crystal, symmetry, system, theory, result, expt.
C3H5N3O4, Cc, at 6 GPa, mBEEF, calculated direct band gap 3.601 eV, -
BaLuLiS2Te, "Cmcm, orthorhombic", -, HSE, calculated direct band gap 2.078 eV, -
InAl3B2N6, "P3m1, trigonal", pressure: 10 GPa, r²SCAN, calculated direct band gap 1.362 eV, -
CO2, "Pa-3, cubic", pressure: 2 GPa, LDA, calculated direct band gap 7.000 eV, -
C6H14N2Te10, "P-1, triclinic", -, DD-RSH-CAM+SOC, calculated direct band gap 1.833 eV, -
Lu6TeO12, "R-3, rhombohedral", -, r²SCAN, calculated direct band gap 3.270 eV, -
KLaHf2O6, "Fm-3m, cubic", -, PBE0@PBE, calculated direct band gap 5.659 eV, -
K2NaTa3O9, "P-3m1, trigonal", "biaxial ε∥ = -0.8%, (0001) plane", HSE, calculated direct band gap 3.825 eV; strain energy 2.035 meV atom⁻¹; mean in-plane stress σ∥ (positive = tensile) -3.056 GPa, -
RbYO2, "R-3m, rhombohedral", -, GGA-PBEsol, calculated direct band gap 3.729 eV, -
NaP3O8, "C2/m, monoclinic", -, MN15-L, calculated direct band gap 5.543 eV, -
Si3C4, "C2/m, monoclinic", applied [100]–[010] shear of +4.5%, HLE17, calculated direct band gap 2.221 eV, -
Zn4O3Se, I-42m, -, CAM-B3LYP, calculated direct band gap 4.757 eV, -
ordered In0.4Al0.6N, "C2/m, monoclinic", -, GLLB-SC, calculated direct band gap 3.843 eV, -
RbAgC2, "P42/mmc, tetragonal", in the unit cell of CsAgC2, HSE, calculated direct band gap 3.656 eV, -
Na4TeO5, "I4, tetragonal", -, r²SCAN, calculated direct band gap 2.624 eV, -
CaH2F4, Fddd, -, GGA-PBEsol, calculated direct band gap 7.685 eV, -
Mg2Ge2SbPAs2, "P1, triclinic", -, r2SCANh, calculated direct band gap 1.520 eV, -
MgZn5Se2Te4, P3m1, -, M06-SX, calculated direct band gap 1.756 eV, -
Ga2S3, "R-3c, rhombohedral", -, LDA, calculated direct band gap 0.527 eV, "Ga2S3 (α, monoclinic, Cc): optical gap 3.44 eV"
C10H4Cl2N4Te4, "P21/c, monoclinic", -, B3PW91, calculated direct band gap 2.020 eV, -
Nb2Re2S7Te, "Pm, monoclinic", -, HISS, calculated direct band gap 1.683 eV; hole eff. mass (directional harmonic avg.) 2.883 m_0, -
CdHgZn2Te4, "Pm, monoclinic", "biaxial ε∥ = -1.2%, (001) plane", HSE, calculated direct band gap 1.265 eV; hole eff. mass (directional harmonic avg.) 0.231 m_0; strain energy 2.469 meV atom⁻¹; mean in-plane stress σ∥ (positive = tensile) -0.938 GPa, -
vacancy-ordered double perovskite Cs2SnBr6, -, -, DD-PBE0, calculated direct band gap 3.691 eV, -
In2Ga2AlSb5, "C2221, orthorhombic", "+1% (001) biaxial strain, out-of-plane dimension fixed", HSE, calculated direct band gap 0.560 eV, -